Computed values

r²SCAN predicts that CdHgZn2Se4 (P-42m, tetragonal) (+3% shear deformation between [110] and [001]) (remark: without LO-TO splitting) has a top zone-centre optical mode of 199 cm^-1. PET-MAD-S 1.6 (machine-learned potential) predicts that SnGeSSe (Pmmn, orthorhombic) (P = 1 GPa) (remark: doubtful: it relaxed to a cell whose proportions differ from the given one's by over 8%) has an atomic volume of 24.4 Å³/atom. GGA-PBEsol predicts that Ga2AlNAs2 (P3m1) has a bulk modulus B_0 of 83 GPa. GGA-PBEsol predicts that Cu2In2SeSTe2 (C2, monoclinic) has a formation enthalpy of -0.31 eV/atom. r2SCAN+SOC gives BaCaAg2AsP (C2/m, monoclinic) a calculated direct band gap of 0.316 eV. SevenNet-0 (machine-learned potential) gives MoRu3Co2 (P-6m2) an elastic stiffness c44 of 29.59 GPa, a VRH Poisson's ratio of 0.433, an aggregate compressional wave velocity V_P of 5.261 km/s, a v_t (polycrystal) of 1.803 km/s and a θ_D^el of 257.1 K. AM05 predicts that MgLa2GaN (P4/mmm, tetragonal) has a density of states N(E) averaged over approximately E_F ± 0.2 eV of 0.386 states/eV per atom. HSE gives Rb2YScSe4 (P2/m, monoclinic) (-1.2% uniaxial deformation along [001]) a calculated direct band gap of 2.579 eV. HSEsol gives Ga2CS (I-42d, tetragonal) (biaxially strained by -1.2% in the (100) plane) a calculated bandgap of 2.34 eV. r²SCAN gives MgCdZn2S4 (I-42m, tetragonal) (+0.75% uniaxial deformation along [110]) a strain energy E_s of 0.279 meV/atom and a uniaxial tensile stress (negative in compression) of 0.547 GPa. r²SCAN gives K2YBiSe3S (Pm, monoclinic) a theoretical density of 4.611 g cm⁻³, an average nearest-neighbour interatomic distance of 2.955 Å, an a-axis lattice constant of 7.324 Å, a lattice parameter b of 4.193 Å, a c-axis length of 7.936 Å and an angle between the a and c axes of the conventional cell of 107.6 °. GGA-PBEsol predicts that LiInO2 (R-3m, rhombohedral) has a calculated direct band gap of 2.546 eV. PET-MAD-S 1.6 (machine-learned potential) predicts that YTeF (C2/m, monoclinic) has an atomic volume of 24.5 Å³/atom. GGA-PBEsol gives AgAlS2 (P-4m2, tetragonal) (P = 1 GPa) a static dielectric constant ε_0 of 8.2. GGA-PBEsol gives KCoSe2 (R3m, rhombohedral) an elastic stiffness c13 of 31.25 GPa, an elastic stiffness c33 of 90.36 GPa, an elastic stiffness c44 of 28.38 GPa, a VRH Poisson's ratio of 0.261, an aggregate compressional wave velocity V_P of 4.511 km/s and a v_t (polycrystal) of 2.566 km/s. r²SCAN gives La2PdZnAs2O2 (P-4m2, tetragonal) (biaxially strained by +2.4% in the (110) plane) a density of states N(E) averaged over approximately E_F ± 0.2 eV of 0.457 states/eV per atom, a strain energy E_s of 8.353 meV/atom and an average in-plane stress (σ_xx + σ_yy)/2 (tensile > 0) of 2.898 GPa. GGA-PBEsol predicts that LaInO3 (P6_3/mmc, hexagonal) (biaxially strained by -2.4% in the (0001) plane) has a strain energy E_s of 11.94 meV/atom and an average in-plane stress (σ_xx + σ_yy)/2 (tensile > 0) of -5.194 GPa. RS-DDH predicts that half-Heusler ZrRhBi (under biaxial strain of +2% in the (001) plane, other dimensions fixed) has a calculated direct band gap of 1.086 eV. r2SCAN+D3(BJ) gives ZrTiSe2Te2 (P3m1, trigonal) (+1% uniaxial deformation along [11-20]) an a-axis lattice constant of 3.777 Å, a c-axis length of 12.86 Å, a theoretical density of 5.738 g cm⁻³, an average nearest-neighbour interatomic distance of 2.686 Å, a shortest center-to-vertex distance in the Te coordination polyhedron of 2.804 Å and a maximum first-shell Te–neighbour separation r_max of 2.898 Å. r²SCAN predicts that NaNiTiS4 (Cm, monoclinic) (P = 2.5 GPa) has an atomic volume of 18.5 Å³/atom. GGA-PBEsol gives RhPt (R-3m, rhombohedral) a softest optical mode frequency at q = 0 (negative if unstable) of 62.81 cm^-1. HISS predicts that Rh2AuAl (P4/mmm, tetragonal) has an atomic volume of 14.3 Å³/atom. GGA-PBEsol gives NaBeAs (P4/nmm, tetragonal) a static dielectric constant ε_0 of 13.7. HSE predicts that GaGeTe (C2/m, monoclinic) (+1.5% uniaxial deformation along [100]) has a calculated bandgap of 0.73 eV. AM05 predicts that MgTiTa (P4/nmm, tetragonal) has a calculated bandgap of 0.00 eV. PET-MAD-S 1.6 (machine-learned potential) predicts that LiTlGeF6 (P312, trigonal) has a softest optical mode frequency at q = 0 (negative if unstable) of 48.87 cm^-1. HSE gives SrSnNb2O8 (C2/m) a calculated bandgap of 5.74 eV. vdW-DF-C09 gives TaOCl2Br (C2/m, monoclinic) (remark: without LO-TO splitting) a top zone-centre optical mode of 515 cm^-1. GGA-PBEsol predicts that LiNiP (P4/nmm) has a room-temperature resistivity of 27.2 μΩ·cm. MACE-MPA-0+D3(BJ) (machine-learned potential) predicts that ZnCd3O2S2 (C2) has a v_t (polycrystal) of 1.847 km/s and a θ_D^el of 233.6 K. HSE predicts that MoP (P-6m2) has a density of states N(E) averaged over approximately E_F ± 0.4 eV of 0.318 states/eV per atom. DFT-LDA gives K2NaLiZn2Te4 (C222) an electron band mass of 0.14 m₀.